DFT results

H_i at the Si<sub>3</sub>N<sub>4</sub>/Al<sub>0.25</sub>Ga<sub>0.75</sub>N interface for both polarities of Al<sub>0.25</sub>Ga<sub>0.75</sub>N, 2.0 Å into the amorphous Si3N4 from interface 2, the N face, (000-1), of Al0.25Ga0.75N against Si3N4, bonded to 1 N at charge +1, bonded to 1 N at charge -1; HSE (remark: one site in one model; a metastable level; the defect moves or rebonds away from this site; the H stays a proton, with its electrons on the stack's own atoms; this method missed its lab check); transition level above valence band of Al0.25Ga0.75N (+1/0): 3.60 eV; transition level below conduction band of Al0.25Ga0.75N (+1/0): 0.12 eV; transition level above valence band of amorphous Si3N4 (+1/0): 3.03 eV; transition level below conduction band of amorphous Si3N4 (+1/0): 1.42 eV
Al-vacancy defect near the interface between Al<sub>2</sub>O<sub>3</sub> and Al<sub>0.25</sub>Ga<sub>0.75</sub>N(0001), in Al<sub>0.25</sub>Ga<sub>0.75</sub>N, 0.8 Å from interface 1 (Al<sub>0.25</sub>Ga<sub>0.75</sub>N (0001), Ga face, against Al<sub>2</sub>O<sub>3</sub>), 3 N + 1 O neighbours; r²SCAN (remark: one site in one model; a metastable level in HSE06; a broken-symmetry spin state; the same calculation in HSE06 missed its lab check); transition level above valence band of Al0.25Ga0.75N (0/-1): 0.56 eV
H_i at the SiO<sub>2</sub>/Al<sub>0.25</sub>Ga<sub>0.75</sub>N interface for both polarities of Al<sub>0.25</sub>Ga<sub>0.75</sub>N, 2.4 Å into the amorphous SiO2 from interface 1, the metal face, (0001), of Al0.25Ga0.75N against SiO2, bonded to 1 O at charge +1, bonded to 1 Al + 1 Si at charge -1; HISS (remark: one site in one model; a metastable level in HSE06; the H stays a proton, with its electrons on the stack's own atoms; the same calculation in HSE06 missed its lab check); transition level above valence band of Al0.25Ga0.75N (+1/0): 4.35 eV